We ran r2SCAN+rVV10//rev-vdW-DF2 on a SiCH3 surface species on NiSi(010) with Ni and Si in the outermost layer (axis lengths b < a < c) (remark: the same calculation in rev-vdW-DF2 missed its lab check) and found that its formation energy relative to CH4(g), SiH4(g) and H2(g) is -0.78 eV.